First-principles data

Formula  Space group  Theory  Result
Ba3O7Ta2  I4/mmm  r²SCAN  shear modulus of elasticity 71 GPa; elastic modulus 183 GPa
Bi3La5O12  P2_12_12_1  r²SCAN+U  average volume per atom 17.9 Å3/atom
Ca10In2O13  P-1  r²SCANh  theoretical band gap 4.72 eV
CS2SnV2  P-3m1  r²SCAN  shear modulus of elasticity 43 GPa; elastic modulus 113 GPa